DFT results

With PBEsol+DMFT, we obtain for CoMn [Pmma, #51] a largest lasting moment of a d shell in the paramagnet of 0.433 μB, a largest instantaneous moment of a d shell of 2.107 μB and a mass enhancement of the quasiparticles of 1.561.